Computed values

[rev-vdW-DF2//r2SCAN+rVV10] a-Si3N4 slab carrying 4.3 F and 4.3 NH per nm² of surface, etch step (*N)2SiF2 + ClF3(g) → (*N)SiF3 + *N(ClF2) (ClF3 breaking the Si-N back bond; once the site has reacted with 1 HF), at the Si that starts bonded to F at 1.58, F at 1.58, N at 1.72 and N at 1.74 Å, whose 1.72 Å bond breaks, 1.16 nm² cell (remark: r2SCAN+rVV10 missed its lab check on barriers; a lower path may exist; its edge-sharing tetrahedra may be unusually reactive; one patch of a glass that a learned potential made; one site of one small amorphous model; the surface is metastable, as it has a lower form): E(TS) − E(adsorbed reactants) = 0.77 eV, transition state energy ETS referenced to the free reactants = 0.12 eV, reverse barrier height = 2.11 eV, overall activation energy (maximum energy increase from any state to any subsequent state) = 0.77 eV
[rev-vdW-DF2//r2SCAN+rVV10] 4H-SiC(0001) with a monolayer of H (one on each outermost Si atom), etch step (*C)3Si• + PF5(g) → (*C)3SiF + PF4(g) (the dangling bond taking F from PF5), 0.98 nm² cell (remark: r2SCAN+rVV10 missed its lab check on barriers; on the hexagonally stacked one of this polytype's two terraces; semilocal DFT tends to lower or remove radicals' barriers): E(TS) − E(adsorbed reactants) = 0.45 eV, transition state energy ETS referenced to the free reactants = 0.25 eV, Ea,rev (from adsorbed products) = 1.61 eV, maximum energy increase from any state to any later state along the reaction path, counting desorption = 0.45 eV
[RPBE//r2SCAN+rVV10] H-covered InN(000-1), reaction In(CH3)3(g) + H* → In(CH3)2* + CH4(g) (exchange with a surface group; the molecule's C atom bonds to the surface group's H atom, and the rest of the molecule stays on the surface) at a surface N atom, H on three top atoms in four, 1.30 nm² cell (remark: not checked against measurements): surface reaction barrier from the adsorbed reactant, E_act = 1.28 eV, relative energy of the transition state (zero = separated reactants) = 0.78 eV, Ea,rev (from adsorbed products) = 0.84 eV
[HSE06-D3(BJ)//r2SCAN+rVV10 with a CCSD(T) cluster correction] low-cristobalite SiO2(101) with 4.9 NH2 per square nanometre, etch step (*O)Si(OH)3 + H2O(g) → *OH + Si(OH)4(g) (H2O breaking the last Si-O back bond; once the site has reacted with 2 H2O), 1.63 nm² cell (remark: r2SCAN+rVV10 missed its lab check on barriers; a lower path may exist; the surface is metastable, as it has a lower form): E(TS) − E(adsorbed reactants) = 1.86 eV, transition state energy ETS referenced to the free reactants = 1.25 eV, Ea,rev (from adsorbed products) = 1.81 eV
[rev-vdW-DF2//r2SCAN+rVV10] Si(110), with one F on each top Si atom, etch step (*Si)SiF3 + Br(g) → *Si• + SiBrF3(g) (Br• breaking the last Si-Si back bond; once the site has reacted with 2 F2), 1.25 nm² cell (remark: r2SCAN+rVV10 missed its lab check on barriers; a lower path may exist; semilocal DFT tends to lower or remove radicals' barriers): forward activation barrier starting from the adsorbed reactant = 0.30 eV, reverse activation barrier relative to the adsorbed products = 3.14 eV, highest overall barrier between any state and a later state, with the desorption step counted = 0.30 eV
[rev-vdW-DF2//r2SCAN+rVV10] ZnF2(110), ligand transfer F* + SiBr4 → Br* + SiFBr3, which hands Br to a top Zn atom (originally bonded to 5 F), 1.65 nm² cell (remark: r2SCAN+rVV10 missed its lab check on barriers): forward activation barrier starting from the adsorbed reactant = 0.63 eV, apparent activation barrier relative to the separated reactants = -0.08 eV, reverse activation barrier relative to the adsorbed products = 0.98 eV
[r2SCAN+rVV10] hydroxylated In2O3 (bixbyite) (111), 3.4 bridging OH/nm^2, reaction O-SnMe(NMe2)2* + H2O → O-SnMe(NMe2)(OH)* + HNMe2 (co-reactant's ligand exchange; following O-H* + SnMe(NMe2)3 → O-SnMe(NMe2)2* + HNMe2; the grafted Sn is bonded to one O of the surface), 1.78 nm² cell (remark: this method missed its lab check on barriers; the barrier may be largely the molecule's release from another site): surface reaction barrier from the adsorbed reactant, E_act = 0.52 eV, relative energy of the transition state (zero = separated reactants) = -0.40 eV, Ea,rev (from adsorbed products) = 0.45 eV, energetic span δE, max(Ej − Ei) with state j after state i, desorption included = 0.56 eV
[PBE0-D3(BJ) on r2SCAN+rVV10 geometries] amorphous Zn2SiO4, reaction Zn-O + H2 → Zn-H + H-O of one molecule with one Zn-O bond, at the bond with the lowest transition state found (remark: barely checked against measurements; a learned potential made the glass; probably about 0.2 eV too low, to judge by coupled cluster on molecules; the search is unsure in glasses with a metal; reducing the cations instead may be far more favourable; the attacked bond doesn't fully break; a higher saddle may lie on the way): E_act with respect to the molecule's most favorable state next to the bond = 0.29 eV